Computed values

Task: estimate the RPBE ΔSCF on r2SCAN+rVV10 geometries result for a surface Ti atom (bonded to 6 N; 3.6 Å below the surface's top heavy atom; one of 12 alike) of TiN(111), with a full layer of F in the places of the next N (remark: its lab check passed, but had no case like this; an idealized termination).
Answer: core-level Ti 2p3/2 binding-energy shift (relative to the substrate's own line) -0.04 eV

Q: What does r2SCAN ΔSCF on r2SCAN+rVV10 geometries give for a surface Ti atom (bonded to H and 8 Si, and to C and Al of the adsorbate; 0.1 Å above the adsorbate-free surface's top heavy atom) beside intact adsorbed AlMe3 on bare TiSi2 (001) substrate (C54 phase) (surface coverage 0.64 nm⁻²) (remark: its lab check passed, but had no case like this; the thin slab distorts; the surface is metastable, as it has a lower form; a bond of the surface opens)?
A: The core-level Ti 2p3/2 binding-energy shift (relative to the substrate's own line) is 0.70 eV, the initial-state part of the Ti 2p3/2 shift (relative to the substrate's own line) is 1.12 eV and the final-state (screening) part of the Ti 2p3/2 shift (relative to the substrate's own line) is -0.42 eV.

Task: estimate the r2SCAN ΔSCF on r2SCAN+rVV10 geometries result for a Ti atom (in Cl2Ti; bonded to 2 Cl, and to 2 O of the surface) of the adsorbed product of the step O-H* + O-TiCl3* → (O)2TiCl2* + HCl (earlier: TiCl4 binds at O-H and loses Cl as HCl) on hydroxylated anatase TiO2 (001) facet with 4.7 singly coordinated OH groups per nm² (surface coverage 0.78 nm⁻²) (remark: its lab check passed, but had no case like this; the real surface's full reconstruction is left out; the product may have lower forms; less sure for a transition metal in a compound).
Answer: core-level Ti 2p3/2 binding-energy shift (relative to the substrate's own line) -0.37 eV, initial-state part of the Ti 2p3/2 shift (relative to the substrate's own line) -0.77 eV and final-state (screening) part of the Ti 2p3/2 shift (relative to the substrate's own line) 0.40 eV